## CaPdPtAu4 (space group I-4m2)
LDA results
remark: doubtful: it includes the strain energy of another functional's geometry
mixing energy relative to CaPd2Au4 and CaPt2Au4 in the I4/mmm structure: -1.049 meV per atom